PBEsol+D3 run on Cu3InGa2Te6 in Cm (remark: doubtful: it includes the strain energy of another functional's geometry) finished: CuGaTe₂–CuInTe₂ mixing energy (R3m endmembers as reference) = -0.611 meV/atom